Computed values

(110)-oriented TiTaSi4 surface [F222], 8.3 Å film by r²SCAN -> γ_surf 2.55 J m⁻²
(0001)-oriented covellite copper monosulfide surface [P6_3/mmc], 21.6 Å film by PBEsol -> electronic DOS in a window of about ±0.2 eV centered on the Fermi energy 0.248 states/eV per atom